r2SCAN predicts that Ti2SnC (space group R3m) (on the lattice of Ti2GaC) has a density of electronic states g(E) within roughly 0.2 eV on either side of the Fermi level of 0.374 states/eV per atom and a mean magnitude of the group velocity on the Fermi surface of 5.188 10⁵ m/s.
PBEsol gives BaAu2Ga2 (space group I4/mmm) a density of electronic states g(E) within roughly 0.2 eV on either side of the Fermi level of 0.570 states/eV per atom, a shear modulus (VRH average) of 19.39 GPa, an E_VRH of 53.34 GPa, an elastic stiffness constant C11 of 113.6 GPa, an elastic stiffness constant C12 of 39.64 GPa and an elastic stiffness constant C13 of 61.88 GPa.
r2SCAN predicts that TaWCN (space group Pmm2) has a density of electronic states g(E) within roughly 0.2 eV on either side of the Fermi level of 0.068 states/eV per atom, a direction-averaged Drude plasma frequency of 1.760 eV and a product of resistivity and electron mean free path, averaged over directions of 75.89 10⁻¹⁶ Ω m².
mBEEF predicts that ScTiSnN (space group P6_3mc) has a density of electronic states g(E) within roughly 0.2 eV on either side of the Fermi level of 0.475 states/eV per atom.